Simulation summary

MoO(CH3)F3 on the (110) surface of molybdenum was studied in r2SCAN+rVV10//rev-vdW-DF2 (remark: the same calculation in rev-vdW-DF2 missed its lab check; some starts fell apart, so it may be short-lived), where its formation energy E_f with respect to solid molybdenum and gaseous CH4, HF, H2O and H2 equals -4.16 eV. Within DFT (r2SCAN), near-interface O vacancy in Si4O5N2/Si(001) (1.5 Å into a-Si4O5N2 from interface 1, 2 Si neighbors, EF = E_VBM(Si), O2 molecule reference) (remark: one site in one model; not checked against measurements) is found to have a defect formation energy in charge state 0 of 5.40 eV. RuCl2(CO)2 on the (0001) surface of ruthenium was studied in RPBE//rev-vdW-DF2 (remark: the same calculation in rev-vdW-DF2 missed its lab check), where its formation energy E_f with respect to solid ruthenium and gaseous CH4, H2O, HCl and H2 equals 1.68 eV. Within RPBE//rev-vdW-DF2, CH3C(O)N on the (111) surface of copper (remark: the same calculation in rev-vdW-DF2 missed its lab check) is found to have an E_form using CH4, NH3, H2O and H2 gases as references of 3.93 eV.